DFT results

formula, symmetry, functional, remark, result
WO3, P63cm, r²SCAN with spin-orbit coupling, -, VBM spin splitting (r2SCAN) 0.000 meV; r2SCAN Rashba coefficient α_R at the valence band maximum 0.00 eV Å; conduction-band-edge spin splitting calculated with r²SCAN 193 meV; r2SCAN Rashba coefficient α_R at the CBM 0.83 eV Å; r²SCAN single-axis weight of the spin polarisation at the bottom of the conduction band 50 %
1e15 cm⁻³ doped GaP of thickness 1.7 µm, -, VASP (mBJ), an upper limit, log₁₀ J_tun at breakdown -20 A/cm²